First-principles data

Task: estimate the DFT (r2SCAN) result for RhCu3Al6 (space group Pnnm).
Answer: wavelength of the reflectance dip 660 nm and dip reflectivity R_dip 54 %

Q: What does DFT (r2SCAN) give for Nb2W3Mo (space group Cmmm)?
A: The L* is 80, the CIE a* is 2, the color parameter b* is 1 and the CIE 1976 a,b chroma is 2.

Q: What does DFT (r2SCAN) give for SrIrZn2 (space group Cmcm)?
A: The iridium 5d occupation number per atom is 8.8, the Ir 5d-band center vs. EF (occupied states) is -2.24 eV, the zinc 3d occupation number per atom is 10 and the Zn 3d-band center vs. EF (occupied states) is -7.25 eV.

Q: What does DFT (r2SCAN) give for CaSnIrO6 (space group P-31c)?
A: The mean atomic spin moment of iridium including its induced spin density is 2.78 Bohr magnetons.

Task: estimate the r2SCAN+rVV10 result for In2HfI2Cl4 (space group C2/m).
Answer: indium 5s occupation number per atom 2.0, band center ε_5s − E_VBM of occupied In states -2.36 eV, indium 5p occupation number per atom 0.8, hafnium 5d occupation number per atom 2.5, iodine 5p occupation number per atom 5.2 and band center ε_5p − E_VBM of occupied I states -1.61 eV

Task: estimate the DFT (r2SCAN) result for La2Ru2In3 (space group P-1).
Answer: ρ × λ (worst axis) 54.1 ×10⁻¹⁶ Ω m²

Task: estimate the r2SCAN+U result for Li2V2F7 (space group P-1).
Answer: convex hull distance ΔE_hull 72 meV atom⁻¹ and volumetric mass density 3.00 g/cm³

Task: estimate the DFT (r2SCAN) result for LaRhPtGa2 (space group P4/nmm).
Answer: mean atomic volume 19.2 Å^3/atom

Q: What does DFT (r2SCAN) give for SrMg8Zn4 (space group I4/mmm)?
A: The E_form is -0.12 eV per atom.

Task: estimate the DFT (r2SCAN) result for Ba2Pd4Ge3As (space group P-4m2).
Answer: mean Bader effective charge QB of Ba 1.29 e, mean Bader effective charge QB of Pd -0.55 e, mean Bader effective charge QB of Ge 0.00 e and mean Bader effective charge QB of As -0.38 e

Q: What does r2SCAN+rVV10 give for KBaHgAs (space group F-43m)?
A: The theoretical band-gap energy is 0.93 eV.

Q: What does DFT (r2SCAN) give for Zr6Fe2Cu (space group Immm)?
A: The mean Bader basin volume V_Bader of Zr is 18.4 Å³, the mean Bader basin volume V_Bader of Fe is 20.1 Å³ and the mean Bader basin volume V_Bader of Cu is 22.8 Å³.